According to r2SCAN ΔSCF on r2SCAN+rVV10 geometries, a surface Ru atom (bonded to 6 Al and 4 Ru, and to C and Al of the adsorbate; 0.2 Å above the adsorbate-free surface's top heavy atom) beside reacted AlHMe2 (split into C2H6Al (on Ru) and H (on Ru)) on bare RuAl(110) surface (adsorbed at an areal density of 1.00/nm²) (remark: its lab check passed, but had no case like this; other products may be lower) has a Ru 3d5/2 chemical shift referenced to the substrate's own Ru 3d5/2 line of 0.28 eV, an initial-state Ru 3d5/2 chemical shift referenced to the substrate signal of 0.26 eV and a Ru 3d5/2 final-state shift vs. the substrate line of 0.02 eV.